Simulation summary

Compound; Space group; Theory; Result
As4 Mn11 Te5; #67; r2SCAN linear response; "Weiss temperature from linear-response exchange parameters -2205 K; Néel temperature in the mean-field approximation (linear response) 1225 K"
Ba1 Cl4 Cu1; #36; r2SCAN linear response; Weiss temperature from linear-response exchange parameters -183 K
Cu2 La1 O3; #65; r2SCAN linear response; "Weiss temperature from linear-response exchange parameters -63 K; Néel temperature in the mean-field approximation (linear response) 110 K"
Mg1 O2 V1; #227; r2SCAN linear response; Weiss temperature from linear-response exchange parameters -1513 K